{"compound": "YTiZr intermetallic", "space_group": "P3m1, trigonal", "method": "SevenNet-l3i5 (machine-learned potential)", "elastic constant C44 [GPa]": 4.84, "Poisson's ratio (Hill average)": 0.446, "longitudinal speed of sound in a polycrystal [km/s]": 3.974, "transverse speed of sound in a polycrystal [km/s]": 1.239, "elastic Debye temperature [K]": 144.8}
{"compound": "Cu2GaBiO6 (copper gallium bismuth oxide)", "space_group": "R3, rhombohedral", "method": "PBEsol", "elastic constant C44 [GPa]": 37.50, "Poisson's ratio (Hill average)": 0.367, "longitudinal speed of sound in a polycrystal [km/s]": 5.098, "transverse speed of sound in a polycrystal [km/s]": 2.336, "elastic Debye temperature [K]": 354.6}
{"compound": "Mg3Cd3S5Se", "space_group": "P3m1, trigonal", "method": "PET-OMAD-S (machine-learned potential)", "elastic constant C44 [GPa]": 13.87, "Poisson's ratio (Hill average)": 0.373, "longitudinal speed of sound in a polycrystal [km/s]": 4.530, "transverse speed of sound in a polycrystal [km/s]": 2.037, "elastic Debye temperature [K]": 236.4}
{"compound": "PtIr2 intermetallic", "space_group": "P-3m1, trigonal", "method": "PET-OMAD-S (machine-learned potential)", "elastic constant C44 [GPa]": 145.2, "Poisson's ratio (Hill average)": 0.273, "longitudinal speed of sound in a polycrystal [km/s]": 4.938, "transverse speed of sound in a polycrystal [km/s]": 2.760, "elastic Debye temperature [K]": 376.3}
{"compound": "Ni3AuSn2 intermetallic", "space_group": "P-3m1, trigonal", "method": "PET-OMat-S (machine-learned potential)", "elastic constant C44 [GPa]": 25.55, "Poisson's ratio (Hill average)": 0.383, "longitudinal speed of sound in a polycrystal [km/s]": 3.988, "transverse speed of sound in a polycrystal [km/s]": 1.734, "elastic Debye temperature [K]": 235.3}
{"compound": "CaSnSeO6", "space_group": "P312, trigonal", "method": "SevenNet-l3i5 (machine-learned potential)", "elastic constant C44 [GPa]": 35.55, "Poisson's ratio (Hill average)": 0.302, "longitudinal speed of sound in a polycrystal [km/s]": 5.839, "transverse speed of sound in a polycrystal [km/s]": 3.109, "elastic Debye temperature [K]": 437.1}
{"compound": "MgIn2S4 (magnesium indium sulfide)", "space_group": "P-42m, tetragonal", "method": "PET-MAD-S 1.6 (machine-learned potential)", "elastic constant C44 [GPa]": 26.16, "Poisson's ratio (Hill average)": 0.293, "longitudinal speed of sound in a polycrystal [km/s]": 4.229, "transverse speed of sound in a polycrystal [km/s]": 2.288, "elastic Debye temperature [K]": 258.7}
{"compound": "MgCdZnS3 (magnesium cadmium zinc sulfide)", "space_group": "R3m, rhombohedral", "method": "SevenNet-0 (machine-learned potential)", "elastic constant C44 [GPa]": 17.83, "Poisson's ratio (Hill average)": 0.342, "longitudinal speed of sound in a polycrystal [km/s]": 4.843, "transverse speed of sound in a polycrystal [km/s]": 2.374, "elastic Debye temperature [K]": 278.6}
{"compound": "KB2TaO6", "space_group": "R-3, rhombohedral", "method": "SevenNet-l3i5 (machine-learned potential)", "elastic constant C44 [GPa]": 11.91, "Poisson's ratio (Hill average)": 0.224}
{"compound": "CoTaO3 (cobalt tantalum oxide)", "space_group": "R-3, rhombohedral", "method": "PBEsol", "elastic constant C44 [GPa]": 42.99, "largest spin moment on one atom [μB]": 1.891, "Poisson's ratio (Hill average)": 0.389, "longitudinal speed of sound in a polycrystal [km/s]": 4.896, "transverse speed of sound in a polycrystal [km/s]": 2.091, "elastic Debye temperature [K]": 319.0}
{"compound": "MgLaNi2Bi2", "space_group": "P-3m1", "method": "SevenNet-0 (machine-learned potential)", "remark": "doubtful: it relaxed to a cell whose proportions differ from the given one's by over 8%", "elastic constant C44 [GPa]": 28.16, "Poisson's ratio (Hill average)": 0.358, "longitudinal speed of sound in a polycrystal [km/s]": 3.300, "transverse speed of sound in a polycrystal [km/s]": 1.550, "elastic Debye temperature [K]": 183.4}
{"compound": "GeBiTe3", "space_group": "P-31m", "method": "MACE-MPA-0+D3(BJ) (machine-learned potential)", "elastic constant C44 [GPa]": 17.27, "Poisson's ratio (Hill average)": 0.297}